Calculated properties

When ordered In₀.₅Ga₀.₅P₀.₅Sb₀.₅ in P222₁ (under biaxial strain of +2% in the (001) plane) is calculated with PET-OMat-S+D3(BJ) (machine-learned potential), the energy difference ΔE with respect to the unstrained lattice is 5.072 meV atom⁻¹ and the direction-averaged in-plane stress σip (positive for tension) is 1.441 GPa.
We ran PET-OMat-S (machine-learned potential) on RuAg₂O₂F₄ in C2/m (under biaxial strain of -1% in the (010) plane) (remark: doubtful: it relaxed to a cell whose proportions differ from the given one's by over 8%) and found that its energy difference ΔE with respect to the unstrained lattice is 0.111 meV atom⁻¹ and its direction-averaged in-plane stress σip (positive for tension) is -0.129 GPa.
When Sb₂Te₃ in R3̄c (ε_[11̄00] = +2%, uniaxial) is calculated with SCAN, the energy difference ΔE with respect to the unstrained lattice is 0.198 meV atom⁻¹ and the uniaxial stress (+ tensile, − compressive) is 0.282 GPa.
When Cd3HgS4 in R3m (+3% biaxial strain in the (11-20) plane, other dimensions held) is calculated with Stillinger-Weber (force field), the energy difference ΔE with respect to the unstrained lattice is 20.38 meV atom⁻¹ and the direction-averaged in-plane stress σip (positive for tension) is 4.133 GPa.
We ran PBEsol on TaP in I4₁md (under biaxial strain of -3% in the (100) plane) and found that its energy difference ΔE with respect to the unstrained lattice is 30.56 meV atom⁻¹ and its direction-averaged in-plane stress σip (positive for tension) is -10.80 GPa.
When ordered PbS₀.₂Te₀.₈ in R3̄m (under biaxial strain of +1.5% in the (112̄0) plane) is calculated with GFN1-xTB (tight binding), the energy difference ΔE with respect to the unstrained lattice is 7.079 meV atom⁻¹ and the direction-averaged in-plane stress σip (positive for tension) is 2.572 GPa.
We ran PBEsol on ordered Cd₀.₅Hg₀.₅S in R3m (under biaxial strain of +0.75% in the (101̄0) plane) and found that its energy difference ΔE with respect to the unstrained lattice is 0.681 meV atom⁻¹ and its direction-averaged in-plane stress σip (positive for tension) is 0.582 GPa.
When Ba2TiSnO6 in P4/mmm (-0.75% uniaxial strain along [001]) is calculated with rigid-ion Morse (force field), the energy difference ΔE with respect to the unstrained lattice is 0.435 meV atom⁻¹ and the uniaxial stress (+ tensile, − compressive) is -1.399 GPa.
When Zn₂In₂S₅ in R3m ((112̄0)-plane biaxial strain: -2.25%, cell clamped out of plane) is calculated with r2SCAN+D3(BJ), the energy difference ΔE with respect to the unstrained lattice is 10.89 meV atom⁻¹ and the direction-averaged in-plane stress σip (positive for tension) is -3.658 GPa.
We ran r2SCAN+D3(BJ) on Bi₅SbS₄Te₅ in P3m1 (under biaxial strain of -1% in the (0001) plane) and found that its energy difference ΔE with respect to the unstrained lattice is 1.644 meV atom⁻¹ and its direction-averaged in-plane stress σip (positive for tension) is -0.853 GPa.
We ran MACE-MPA-0+D3(BJ) (machine-learned potential) on Sn₂PtS₃Se₃ in P3m1 (under biaxial strain of +0.8% in the (0001) plane) and found that its energy difference ΔE with respect to the unstrained lattice is 1.396 meV atom⁻¹ and its direction-averaged in-plane stress σip (positive for tension) is 1.213 GPa.
When Ag₆SnSO₈ in I4₁/amd (under biaxial strain of +2% in the (110) plane) is calculated with MACE-MPA-0 (machine-learned potential), the energy difference ΔE with respect to the unstrained lattice is 2.778 meV atom⁻¹ and the direction-averaged in-plane stress σip (positive for tension) is 1.394 GPa.
When LaPS in Pnma (ε_[100] = +3%, uniaxial) is calculated with PET-MAD-S 1.6 (machine-learned potential), the energy difference ΔE with respect to the unstrained lattice is 6.565 meV atom⁻¹ and the uniaxial stress (+ tensile, − compressive) is 2.869 GPa.
When ordered In₀.₂₅Ga₀.₇₅TlSe₂ in P3m1 (under biaxial strain of +1% in the (0001) plane) is calculated with MACE-MPA-0+D3(BJ) (machine-learned potential), the energy difference ΔE with respect to the unstrained lattice is 1.275 meV atom⁻¹ and the direction-averaged in-plane stress σip (positive for tension) is 0.709 GPa.
We ran PET-MAD-S 1.6 (machine-learned potential) on alpha-Cr (sheared by +2.25% between the [001] and [110] axes) and found that its energy difference ΔE with respect to the unstrained lattice is 1.823 meV atom⁻¹ and its shear stress σs is 2.218 GPa.
We ran LDA on ordered Zn₀.₅Hg₀.₅S₀.₂₅Se₀.₇₅ in P3m1 (under biaxial strain of +0.8% in the (0001) plane) and found that its energy difference ΔE with respect to the unstrained lattice is 0.908 meV atom⁻¹ and its direction-averaged in-plane stress σip (positive for tension) is 0.783 GPa.
We ran SevenNet-0 (machine-learned potential) on CuGa₄MnSe₈ in R3m (under biaxial strain of +4.5% in the (0001) plane) and found that its energy difference ΔE with respect to the unstrained lattice is 29.76 meV atom⁻¹ and its direction-averaged in-plane stress σip (positive for tension) is 4.622 GPa.
We ran MACE-MPA-0 (machine-learned potential) on SrZrSb in I4/mmm (+2.4% biaxial strain in the (001) plane) and found that its energy difference ΔE with respect to the unstrained lattice is 9.404 meV atom⁻¹ and its direction-averaged in-plane stress σip (positive for tension) is 2.068 GPa.
When BaSrGeS₄ in P2₁/m (ε_[100] = -2.4%, uniaxial) is calculated with MACE-MPA-0 (machine-learned potential), the energy difference ΔE with respect to the unstrained lattice is 1.678 meV atom⁻¹ and the uniaxial stress (+ tensile, − compressive) is -0.771 GPa.
We ran rev-vdW-DF2 on ordered MoOI₀.₅Cl₃.₅ in P1 (under biaxial strain of +1.5% in the (100) plane) and found that its energy difference ΔE with respect to the unstrained lattice is 0.999 meV atom⁻¹ and its direction-averaged in-plane stress σip (positive for tension) is 0.587 GPa.
We ran PET-OMat-S (machine-learned potential) on L21 Ni₂CuSn (ε = +3% along [110], all other strain components zero) and found that its energy difference ΔE with respect to the unstrained lattice is 8.112 meV atom⁻¹ and its uniaxial stress (+ tensile, − compressive) is 6.259 GPa.
We ran MACE-MPA-0 (machine-learned potential) on thortveitite-type In₂Ge₂O₇ in C2/m (under biaxial strain of -1.2% in the (100) plane) and found that its energy difference ΔE with respect to the unstrained lattice is 2.140 meV atom⁻¹ and its direction-averaged in-plane stress σip (positive for tension) is -2.135 GPa.
We ran r2SCAN on a sheet of Bi2O2ClBr (-1% biaxial strain in its plane) and found that its energy difference ΔE with respect to the unstrained lattice is 2.503 meV atom⁻¹ and its average in-plane stress σ2D (+ tensile, − compressive) is -1.397 N/m.
We ran r2SCAN on Lu₃AlO₆ in Cmc2₁ (under biaxial strain of +3.6% in the (100) plane) and found that its energy difference ΔE with respect to the unstrained lattice is 31.34 meV atom⁻¹ and its direction-averaged in-plane stress σip (positive for tension) is 11.42 GPa.
We ran LDA on CdI2-type SiS₂ (sheared by +6.75% between the [0001] and [11̄00] axes) and found that its energy difference ΔE with respect to the unstrained lattice is 2.372 meV atom⁻¹ and its shear stress σs is 0.542 GPa.
We ran MACE-MPA-0+D3(BJ) (machine-learned potential) on orthorhombic SiSe₂ in Ibam (under biaxial strain of +1.5% in the (001) plane) and found that its energy difference ΔE with respect to the unstrained lattice is 1.363 meV atom⁻¹ and its direction-averaged in-plane stress σip (positive for tension) is 0.487 GPa.
We ran MACE-MPA-0 (machine-learned potential) on HfCo₂NiSi₅ in P3m1 (ε_[0001] = -0.8%, uniaxial) and found that its energy difference ΔE with respect to the unstrained lattice is 0.519 meV atom⁻¹ and its uniaxial stress (+ tensile, − compressive) is -1.471 GPa.
When alpha-PbO₂ (ε = +1.6% along [001], all other strain components zero) is calculated with optPBE-vdW, the energy difference ΔE with respect to the unstrained lattice is 1.527 meV atom⁻¹ and the uniaxial stress (+ tensile, − compressive) is 2.496 GPa.
We ran PET-OMat-S (machine-learned potential) on paramontroseite VO₂ (ε = +2% along [001], all other strain components zero) (remark: doubtful: it relaxed to a cell whose proportions differ from the given one's by over 8%) and found that its energy difference ΔE with respect to the unstrained lattice is 1.720 meV atom⁻¹ and its uniaxial stress (+ tensile, − compressive) is 2.340 GPa.
We ran PBEsol on InBPSb in P3m1 (-1.2% uniaxial strain along [1-100]) and found that its energy difference ΔE with respect to the unstrained lattice is 1.312 meV atom⁻¹ and its uniaxial stress (+ tensile, − compressive) is -1.570 GPa.
When purple plague (AuAl₂) (ε = +2% along [110], all other strain components zero) is calculated with MACE-MPA-0 (machine-learned potential), the energy difference ΔE with respect to the unstrained lattice is 3.965 meV atom⁻¹ and the uniaxial stress (+ tensile, − compressive) is 3.358 GPa.
We ran SevenNet-l3i5 (machine-learned potential) on MgY₂Ni₄Si₃ in P4̄m2 (under biaxial strain of +0.5% in the (110) plane) and found that its energy difference ΔE with respect to the unstrained lattice is 0.410 meV atom⁻¹ and its direction-averaged in-plane stress σip (positive for tension) is 0.855 GPa.